Computed values

Q: What does DFT-r2SCAN give for InGaZnO₄ (space group R3m) with 6.25% Sc substitution on the Zn sublattice (7.7×10²⁰ cm⁻³) (Ga and Zn ordered into separate layers, periodic impurities in the neutral charge state, lattice vectors from r2SCAN before doping, SOC off) (remark: not checked against measurements)?
A: The Fermi level relative to the conduction band minimum is 0.981 eV.

Task: estimate the TASK on r2SCAN geometries result for cubic BN (F-43m) with Se on 3.12% of the N sites (2.7×10²¹ cm⁻³) (periodic array of neutral dopants, at the undoped r2SCAN lattice, no spin-orbit coupling) (remark: not checked against measurements).
Answer: Fermi energy above the conduction band edge for jellium doping of the pure host to the same electron density 0.790 eV

Q: What does HSE06 on r2SCAN geometries give for Sn_Ga-doped α-Ga₂O₃ (R-3c) at 6.25% Ga-site occupancy (2.6×10^21 cm^-3) (periodically repeated neutral dopants, lattice constants fixed at the undoped r2SCAN values, no SOC) (remark: not checked against measurements)?
A: The Fermi energy above the conduction band edge for jellium doping of the pure host to the same electron density is 1.926 eV.

Q: What does LAK on r2SCAN geometries give for niobium-doped α-Ga₂O₃, R-3c, with Nb substituting for 1.56% of the Ga atoms (6.5×10²⁰ /cm³) (periodically repeated neutral dopants, lattice constants fixed at the undoped r2SCAN values, no SOC) (remark: not checked against measurements; dopant states pin the Fermi level, so the carrier count is an estimate)?
A: The electron Fermi energy (E_F − E_c) from the unperturbed host band structure at the same carrier concentration is 0.099 eV and the rigid-band density of states at the Fermi level of the undoped host at the same electron concentration is 3e+20 per eV per cm³.

Q: What does TASK on r2SCAN geometries give for MgZnO₂ in space group Pmc2₁ doped to 1.3×10²¹ cm⁻³ with Al on the Mg sublattice (6.25% of sites) (non-SOC calculation, ordered alloy host at its undoped r2SCAN lattice constants, periodic neutral impurity array) (remark: not checked against measurements)?
A: The electron Fermi energy (E_F − E_c) from the unperturbed host band structure at the same carrier concentration is 1.021 eV and the rigid-band density of states at the Fermi level of the undoped host at the same electron concentration is 2.3e+21 per eV per cm³.

Task: estimate the DFT-r2SCAN result for cerium-doped α-Ga₂O₃, R-3c, with Ce substituting for 1.56% of the Ga atoms (6.5×10²⁰ /cm³) (periodically repeated neutral dopants, lattice constants fixed at the undoped r2SCAN values, no SOC) (remark: not checked against measurements; dopant states pin the Fermi level, so the carrier count is an estimate).
Answer: electron Fermi energy (E_F − E_c) from the unperturbed host band structure at the same carrier concentration 0.394 eV and rigid-band density of states at the Fermi level of the undoped host at the same electron concentration 6.7e+20 per eV per cm³

Q: What does HSE06 on r2SCAN geometries give for Si3Ge (P-4m2) with Bi on 1.04% of the Si sites (3.8×10²⁰ cm⁻³) (ordered alloy, periodic array of neutral dopants, site beside 2 Si and 2 Ge, at the undoped r2SCAN lattice, site symmetry mm2, no spin-orbit coupling) (remark: not checked against measurements; another form is close in energy, and other methods may prefer it)?
A: The electron Fermi energy (E_F − E_c) from the unperturbed host band structure at the same carrier concentration is 0.297 eV and the rigid-band density of states at the Fermi level of the undoped host at the same electron concentration is 3e+21 per eV per cm³.

Task: estimate the DFT-r2SCAN result for α-Ga2O3 (R-3c) with Ce on 6.25% of the Ga sites (2.6×10²¹ cm⁻³) (periodic array of neutral dopants, at the undoped r2SCAN lattice, no spin-orbit coupling) (remark: not checked against measurements; the band is ill-defined, so it's taken as rigid; dopant states pin the Fermi level, so the carrier count is an estimate).
Answer: Fermi level relative to the conduction band minimum 0.491 eV